Computed values

Q: What does HSE06+D3 give for Al2Se5 in C2/m (remark: doubtful)?
A: The hole mass (harmonic mean over directions) is 0.843 m_e.

Task: estimate the DFT-PBEsol result for ordered ZrMo₁.₅W₀.₅O₈ in P1 (remark: doubtful).
Answer: hole mass (harmonic mean over directions) 2.141 m_e